reaction Ni(dmap)2* → Ni(dmap)* + dmap* on Al/Ni-terminated NiAl(110) precovered with 1.8 dmap per nm², 1.64 nm² cell, dmap: 1-dimethylamino-2-propoxide / rev-vdW-DF2 (remark: the layer rearranges into a higher form than its reference, and a lower one may exist; the search may have missed a lower arrangement of the layer; DFT didn't follow the whole path) / length of the breaking Ni-O bond in the transition state: 1.93 Å / ν‡ (magnitude of the imaginary frequency, fixed slab): 64 cm⁻¹ / q_ads(TS), net Bader charge: -0.53 e / zero-point energy correction to the forward activation energy: -0.05 eV